Task: estimate the r2SCAN+rVV10 with HSE06 band edges result for gallium incorporated on the indium sublattice in zinc-blende InAs [F-43m] (remark: this method missed its lab check).
Answer: stable dopant charge state q (the only one) 0.00 e

Task: estimate the HSE06 hybrid DFT result for yttrium incorporated on the arsenic sublattice in monoclinic As<sub>2</sub>Te<sub>3</sub> (4i site, CN = 3 (Te), mean d = 2.67 Å) (remark: a lower state may be missing; this method missed its lab check).
Answer: stable dopant charge state q (the only one) 0.00 e

Q: What does r2SCAN+rVV10 with HSE06 band edges give for Zn on Sn's site in α-SnO [P4/nmm] (remark: this method missed its lab check)?
A: The stable dopant charge state q (the only one) is 0.00 e.

Q: What does DD-RSH-CAM give for oxygen at an interstitial site in cubic In<sub>4</sub>AsP<sub>3</sub> [P-43m] (atomically ordered alloy) (remark: a lower state may be missing; this method missed its lab check)?
A: The stable dopant charge state q (the only one) is 0.00 e.

Q: What does DD-RSH-CAM give for oxygen at an interstitial site in rhombohedral InSe (remark: a further charge may be stable; a lower state may be missing; this method missed its lab check)?
A: The stable dopant charge state q (the only one) is 0.00 e.

Task: estimate the DD-RSH-CAM result for oxygen at an interstitial site in tetragonal GeSi<sub>3</sub> [P-4m2] (atomically ordered alloy) (remark: a further charge may be stable; a lower state may be missing; this method missed its lab check).
Answer: stable dopant charge state q (the only one) 0.00 e

Q: What does r2SCAN+rVV10 with HSE06 band edges give for interstitial O in 3R-MoS2 [R3m] (remark: a further charge may be stable; a lower state may be missing)?
A: The stable dopant charge state q (the only one) is 0.00 e.

Task: estimate the HSE06 hybrid DFT result for lithium at an interstitial site in orthorhombic Si<sub>2</sub>CN<sub>4</sub> [Aea2] (remark: a lower state may be missing; the carriers may be the host's own; a further charge may be stable; this method missed its lab check).
Answer: stable dopant charge state q (the only one) 1 e

Q: What does r2SCAN with HSE06 band edges give for Er on Ga's site in wurtzite GaN [P63mc]?
A: The stable dopant charge state q (the only one) is 0.00 e.

Task: estimate the HSE06 hybrid DFT result for scandium incorporated on the aluminum sublattice in cubic AlAs.
Answer: stable dopant charge state q (the only one) 0.00 e

Q: What does r2SCAN+rVV10 with HSE06 band edges give for aluminum incorporated on the arsenic sublattice in monoclinic As<sub>2</sub>Se<sub>3</sub> [C2/m] (4i site, CN = 6 (Se), mean d = 2.68 Å) (remark: a further charge may be stable; this method missed its lab check)?
A: The stable dopant charge state q (the only one) is 0.00 e.

Q: What does DD-RSH-CAM give for arsenic incorporated on the phosphorus sublattice in zinc-blende InP [F-43m]?
A: The stable dopant charge state q (the only one) is 0.00 e.